O vacancy near the interface of HfO2/SiO2 on Si(001), 2.8 Å into the amorphous HfO2 from interface 3, the second interface of SiO2 with HfO2, at a site bonded to 4 Hf / HSE06 (remark: one site in one model; a metastable level; a nearby site is lower; a lower state of another sort isn't counted; this method missed its lab check) / vertical CTL (+1 → 0) referenced to the Si VBM: 1.33 eV / E_rel (q: +1 → 0, after the vertical transition): 1.00 eV / mass-weighted structural difference between the equilibrium geometries in charge states +1 and 0: 4.4 amu^½ Å
interstitial carbon close to the interface of SiO2 with the (001) face of silicon (model 2), 1.3 Å into the Si from interface 1, bonded to 3 Si at charge +1, bonded to 3 Si at charge -2 / HSE06 (remark: one site in one model; one charge is only metastable; includes a wider rearrangement of the stack; the defect moves or rebonds away from this site; this method missed its lab check; includes rebonding) / vertical CTL (+1 → 0) referenced to the Si VBM: 0.18 eV / E_rel (q: +1 → 0, after the vertical transition): 0.19 eV / vertical CTL (0 → +1) referenced to the Si VBM: -0.30 eV / E_rel (q: 0 → +1, after the vertical transition): 0.29 eV / mass-weighted structural difference between the equilibrium geometries in charge states +1 and 0: 13.2 amu^½ Å